First-principles data

PET-OMat-S (machine-learned potential) predicts that Co<sub>4</sub>Ir<sub>3</sub> (I4/mmm) has a lowest optical phonon at the zone centre (negative if imaginary) of 69.62 cm⁻¹.
DFT-PBEsol gives Sc2PBi (R-3m) a lowest optical phonon at the zone centre (negative if imaginary) of 108.6 cm⁻¹.
SevenNet-l3i5 (machine-learned potential) gives Ni<sub>4</sub>Pd (I4/m) a lowest optical phonon at the zone centre (negative if imaginary) of 150.8 cm⁻¹.
MACE-MPA-0 (machine-learned potential) gives MgBa<sub>3</sub>Ge<sub>2</sub> (Ibam) a lowest optical phonon at the zone centre (negative if imaginary) of 40.71 cm⁻¹.